DFT results

gas-phase reaction Pt(CH3)2(cod) → Pt(CH3)2 + cod, cod: 1,5-cyclooctadiene by ωB97M-V//PBE0-D3(BJ) (remark: not checked against measurements) -> reaction enthalpy at 298 K 233.9 kJ/mol
gas-phase reaction CF3CHO → CF2CO + HF by rev-vdW-DF2//PBE0-D3(BJ) (remark: not checked against measurements) -> reaction enthalpy at 298 K 172.9 kJ/mol
gas-phase reaction Si(OMe)3(OtBu) → Si(OH)(OMe)3 + Me2C=CH2 by CCSD(T)//PBE0-D3(BJ) (remark: not checked against measurements) -> reaction enthalpy at 298 K 60.5 kJ/mol
metathesis reaction MoO2Br2 + Si2H6 → MoH(O)2Br + SiH3SiH2Br in the gas phase by CCSD(T)//ωB97X-D3(BJ) (remark: not checked against measurements) -> reaction enthalpy at 298 K 53.3 kJ/mol